Simulation summary

MoSiC$_{2}$ (#156)
functional: vdW-DF
remark: doubtful: it includes the strain energy of another functional's geometry
E$_{form}$: 0.20 eV atom⁻¹

W5Mo3 (C2/m)
functional: MACE-MPA-0 (machine-learned potential)
E$_{form}$: 0.00 eV atom⁻¹

LaEuV$_{2}$O$_{8}$ (#119)
functional: PBEsol
E$_{form}$: -2.97 eV atom⁻¹

AlIn3P2O10 (P1)
functional: SevenNet-l3i5+D3(BJ) (machine-learned potential)
E$_{form}$: -2.06 eV atom⁻¹

ScNbO$_{4}$ (#7)
functional: LDA
E$_{form}$: -3.57 eV atom⁻¹

Ga$_{6}$Te$_{3}$Se$_{2}$S, nanosheet
functional: PET-OMat-S (machine-learned potential)
E$_{form}$: -0.45 eV atom⁻¹

MgCdHg$_{3}$ZnTe$_{6}$ (#1)
functional: r2SCAN
remark: doubtful: it includes the strain energy of another functional's geometry
E$_{form}$: -0.43 eV atom⁻¹

Ga$_{4}$AlN$_{3}$P$_{2}$ (#160)
functional: LDA
remark: doubtful: it includes the strain energy of another functional's geometry
E$_{form}$: -0.57 eV atom⁻¹

SnGe$_{2}$Si$_{7}$C$_{2}$ (#8)
functional: r2SCAN
E$_{form}$: 0.29 eV atom⁻¹

Sn$_{3}$PbSe$_{4}$ (#221)
functional: TPSS
E$_{form}$: -0.51 eV atom⁻¹

Sn2SSe (R-3m)
functional: MACE-MPA-0 (machine-learned potential)
E$_{form}$: -0.42 eV atom⁻¹

monoclinic La₄SeSO₁₂ (C2)
functional: PBE+D3
remark: doubtful: it includes the strain energy of another functional's geometry
E$_{form}$: -2.61 eV atom⁻¹

HfZrVTe6 (Cm)
functional: PBE
remark: doubtful: it includes the strain energy of another functional's geometry
E$_{form}$: -0.64 eV atom⁻¹

chernovite-(Y) (YAsO$_{4}$)
functional: LDA
E$_{form}$: -2.60 eV atom⁻¹

Hf$_{2}$ZrSTe$_{3}$Se$_{2}$ (#8)
functional: PET-OMat-S (machine-learned potential)
remark: doubtful: it includes the strain energy of another functional's geometry
E$_{form}$: -1.12 eV atom⁻¹

CdZnTe2 (R3m)
functional: PBEsol+D3(BJ)
remark: doubtful: it includes the strain energy of another functional's geometry
E$_{form}$: -0.24 eV atom⁻¹

Ta$_{2}$NbVO$_{10}$ (#6)
functional: PBEsol
E$_{form}$: -2.71 eV atom⁻¹

Co$_{3}$Ni$_{5}$Ge$_{5}$Si$_{3}$ (#6)
functional: PBEsol
remark: doubtful: it includes the strain energy of another functional's geometry
E$_{form}$: -0.37 eV atom⁻¹

Nb3Al8 (C2/m)
functional: PBE
E$_{form}$: -0.34 eV atom⁻¹

BaSrF2Cl2 (Imma)
functional: SevenNet-l3i5 (machine-learned potential)
E$_{form}$: -3.29 eV atom⁻¹

Fe$_{2}$As (#129)
functional: SevenNet-l3i5 (machine-learned potential)
E$_{form}$: -0.14 eV atom⁻¹

Ba$_{4}$Hf$_{2}$ZrPbO$_{12}$ (#139)
functional: r2SCAN
E$_{form}$: -3.21 eV atom⁻¹

ReW2O9 (P-3m1)
functional: PBEsol
E$_{form}$: -2.12 eV atom⁻¹

Sn$_{3}$Ge$_{5}$ (#146)
functional: SCAN
remark: doubtful: it includes the strain energy of another functional's geometry
E$_{form}$: 0.20 eV atom⁻¹